First-principles data

| compound | space group | lab value | method | remark | ΔEf [eV per atom] |
|---|---|---|---|---|---|
| Nb6CN5 | C2/m, no. 12 | - | optB88-vdW | doubtful: it includes the strain energy of another functional's geometry | -1.26 |
| Nb2O5 | P2/m, no. 10 | formation enthalpy -454 kcal/mol (high-temperature form, 298 K) | r2SCAN+rVV10 | - | -2.89 |